Q: What does PBEsol give for the (111) facet of dizirconium trioxide in P-4m2, tetragonal?
A: The vacuum work function is 1.82 eV.